DFT results

At the r2SCAN + spin-orbit coupling level, BeZnS2 (#160) shows a valence spin splitting of 0.00 meV and a conduction spin splitting of 0.00 meV.

At the r2SCAN + spin-orbit coupling level, GaKSb4 (#62) shows a valence spin splitting of 0.00 meV, a valence spin splitting coefficient α of 0.00 eV Å, a conduction spin splitting of 0.00 meV and a conduction spin splitting coefficient α of 0.00 eV Å.

According to r2SCAN + spin-orbit coupling, BaRb2H4 (#122) has a valence spin splitting of 0.00 meV and a conduction spin splitting of 1 meV.

According to r2SCAN + spin-orbit coupling, mercury dibromide (#164) has a valence spin splitting of 0.00 meV, a valence spin splitting coefficient α of 0.00 eV Å, a conduction spin splitting of 0.00 meV and a conduction spin splitting coefficient α of 0.00 eV Å.